Calculated properties

Compound, Case, Functional, Remark, Principal ¹⁰¹Ru hyperfine value (smallest in size) [MHz], Principal ¹⁰¹Ru hyperfine value (middle in size) [MHz], Principal ¹⁰¹Ru hyperfine value (largest in size) [MHz], Core-polarization part of the isotropic ¹⁰¹Ru hyperfine coupling [MHz]
zinc monoxide (ZnO), "Ru incorporated on the Zn sublattice, charge +1, spin 5/2, about C3v symmetry, nucleus: Ru with 4 O at 2.04 to 2.05 Å, part of the defect and with the most spin", hybrid DFT (HSE06), "transition-metal guests' couplings missed their lab check; the orbital term is left out, and may be large", 84.4, 84.4, 84.4, 20.0
elemental silicon (Si), "Ru interstitial, charge -1, spin 1/2, about D2d symmetry, nucleus: Ru with 10 Si at 2.44 to 2.73 Å, part of the defect and with the most spin", hybrid DFT (HSE06), "transition-metal guests' couplings missed their lab check; the orbital term is left out, and may be large", 47.3, 47.3, 96.0, 17.1
baddeleyite-type hafnium(IV) oxide, "Ru incorporated on the Hf sublattice, charge -1, spin 1/2, about C1 symmetry, nucleus: Ru with 6 O at 1.99 to 2.23 Å, part of the defect and with the most spin", hybrid DFT (HSE06), "transition-metal guests' couplings missed their lab check; the orbital term is left out, and may be large", 15.6, 77.7, 131, 22.4